compound	theory	remark	reaction barrier measured from the adsorbed reactant [eV]	transition-state energy relative to the gas-phase reactant [eV]
CH2F2* → CHF2* + H* on Rh(100)	r²SCAN+rVV10//rev-vdW-DF2	the same calculation in rev-vdW-DF2 missed its lab check	0.47	0.13